θ-alumina [C2/m, no. 12], $\mathrm{H_{i}}$-$\mathrm{Mg_{Al}}$ associate, charge +1, spin 1/2, on the Al site with 6 O at a mean 1.93 Å, about C1 symmetry, nucleus: O with 3 Al at 1.77 to 1.87 Å, 2.63 Å from the atom with the most spin by DFT-HSE06 (remark: HSE06, which gave the structure, may spread the hole too far) → oxygen-17 hyperfine interaction tensor eigenvalue closest to zero 0.00 MHz, intermediate-magnitude principal value of the ¹⁷O hyperfine tensor 0.17 MHz, ¹⁷O HFC principal value A$_{ii}$ (greatest in magnitude) -30.3 MHz, core correction A$_{1c}$ to the ¹⁷O Fermi-contact hyperfine coupling 8.12 MHz